Simulation summary

optB86b-vdW gives ZrS (I41md) a computed E_gap (HOMO-LUMO) of 0.063 eV.
r²SCAN+D3(BJ)-ATM predicts that the V_Ti⁰ defect in orthorhombic Ti2Pd2InSb (Fdd2, #43) (supercell of 24 atoms) (remark: doubtful: the moment doesn't fit the electron count, so bands are partly filled on this k-mesh) has a computed E_gap (HOMO-LUMO) of 0.000 eV.
r²SCAN+D3(BJ) predicts that V substituting for Zr (next to 6 S) in Zr3S4Se2 (P-3m1) (16.7% V) (remark: doubtful: the run may have ended in a false, metastable or unconverged electronic or spin state) has a computed E_gap (HOMO-LUMO) of 0.000 eV.
HSE06 hybrid DFT predicts that the Ag_Cd defect in orthorhombic ordered Cd0.25Zn0.75O (Pmn21, #31) (1 in every 4 substituted) has a computed E_gap (HOMO-LUMO) of 1.096 eV, a total spin moment per cell of 1 μ_B and a maximum spin magnetic moment on a single atom of 0.389 μ_B.